DFT results

At the HSE level, a complex of Zn at the In position and a missing O atom in bixbyite In2O3 (most stable geometry for each charge state) (remark: not checked against measurements) shows a lowest principal value of the elastic dipole tensor for q = +1, EF = E_VBM (positive = expansive) of -4.8 eV, a middle principal elastic dipole moment at charge +1, Fermi level at VBM (sign convention: positive expands the crystal) of -1.0 eV and a largest elastic dipole eigenvalue at charge +1, Fermi energy at the valence-band maximum (positive if the lattice expands) of 0.8 eV.
At the r2SCAN molecular dynamics level, the Si PKA in SiO2 (α-quartz structure, PKA coordinated by 4 O, 180-atom supercell, T = 0 K, recoil direction ~3° from [10-10] and 50° from the direction to a bonded neighbor, impact parameter 1.0 Å to the O atom 4.0 Å ahead) (remark: this method missed its lab check in oxides) shows a threshold displacement energy for any permanent damage of 34.2 eV.